Compound; Space group; Case; Theory; Remark; Result
orthorhombic MgZn2S3; Imm2; at a temperature of 300 K; DFT-r2SCAN; -; "median free path (heat carriers) 250 nm; median speed (heat carriers) 2.9 km/s; median lifetime (heat carriers) 73 ps"
CuO; I4/m; at 300 K; DFT-r2SCAN; -; "median speed (heat carriers along the best direction) 2.7 km/s; median lifetime (heat carriers along the best direction) 22 ps"
orthorhombic GeP2; Pbam; -; r2SCAN+rVV10; -; "mean phonon frequency (Ge) 197 cm-1; mean phonon frequency (P) 287 cm-1"
Y4Al2O9; P21/c; electrons; HSE06 + SOC; -; "highest power factor over relaxation time (300 K) 2.8 ×10¹⁰ W/(m K² s); highest power factor over relaxation time (600 K) 7.7 ×10¹⁰ W/(m K² s); highest power factor over relaxation time (900 K) 13 ×10¹⁰ W/(m K² s)"
trigonal Mg3Nb6O11; P-3m1; electron transport; HSE06 + SOC; -; "Seebeck coefficient at 300 K (doping 1e+18 per cm³) -620 μV/K; Seebeck coefficient at 300 K (doping 1e+19 per cm³) -422 μV/K; Seebeck coefficient at 300 K (doping 1e+20 per cm³) -232 μV/K; Seebeck coefficient at 300 K (doping 1e+21 per cm³) -73 μV/K"
orthorhombic K2Se3; Cmc21; electron transport; HSE06 + SOC; -; "highest power factor over relaxation time (300 K) 7.9 ×10¹⁰ W/(m K² s); highest power factor over relaxation time (600 K) 20 ×10¹⁰ W/(m K² s); highest power factor over relaxation time (900 K) 30 ×10¹⁰ W/(m K² s)"
gamma-SeO2; Pmc21; -; r2SCAN and r2SCAN+rVV10; signs depend on the cell's orientation; "Pockels coefficient (r51) -9.70 pm/V; Pockels coefficient (r33) -8.51 pm/V; Pockels coefficient (r13) -3.20 pm/V; Pockels coefficient (r42) -2.41 pm/V; Pockels coefficient (r23) 0.37 pm/V"
monoclinic InSbSe; Pm; electron transport; HSE06 + SOC; -; "highest power factor over relaxation time (300 K) 8.2 ×10¹⁰ W/(m K² s); highest power factor over relaxation time (600 K) 27 ×10¹⁰ W/(m K² s); highest power factor over relaxation time (900 K) 48 ×10¹⁰ W/(m K² s)"
tetragonal Sr2MgAu4Al3; P-4m2; -; DFT-r2SCAN; -; "electron phonon coupling lambda 0.61; three lowest branches share of lambda 35 %; superconducting temperature 1.3 K; superconducting temperature anisotropic 1.4 K; superconducting temperature by McMillan's formula 1.6 K; superconducting temperature by Allen and Dynes formula 1.7 K"
hexagonal BaAgP; P63/mmc; at a temperature of 300 K; r2SCAN+rVV10; -; "median free path (heat carriers) 23 nm; median speed (heat carriers) 1.8 km/s; median lifetime (heat carriers) 13 ps"
orthorhombic CoGaAl; Pnma; -; DFT-r2SCAN; -; "superconducting temperature at other mu star (0.10) 0.00 K; superconducting temperature at other mu star (0.16) 0.00 K"
CsCl-type RbF; -; -; DFT-r2SCAN; -; "vibrational free energy (50 K) 23 meV/atom; vibrational free energy (100 K) 17 meV/atom; vibrational free energy (200 K) -7 meV/atom; vibrational free energy (298 K) -44 meV/atom; vibrational free energy (600 K) -199 meV/atom; vibrational free energy (1000 K) -464 meV/atom"